First-principles data

KTa(PO4)2 (R-3) by r2SCAN meta-GGA => magnetization M 0.0 μ_B/atom